Simulation summary

Within r2SCAN, the (101) surface plane of MnP-type palladium monogermanide (Pnma, no. 62) is found to have a work function of 4.8 eV.